Task: estimate the LAK on r²SCAN geometries result for an O atom (bonded to 2 Ga and 1 Zn; 3.26 Å from the defect) at an O vacancy (charge +2; the missing O was bonded to 1 In, 1 Ga and 1 Zn; nearest metals Zn at 1.9 Å, In at 2.2 Å, Ga at 2.5 Å, Ga at 3.2 Å and Ga at 3.3 Å) in low-density non-crystalline InGaZnO4 (mass density 4.75 g/cm³) (remark: such values missed their lab check; a learned potential made the glass).
Answer: ¹⁷O C_Q -4.74 MHz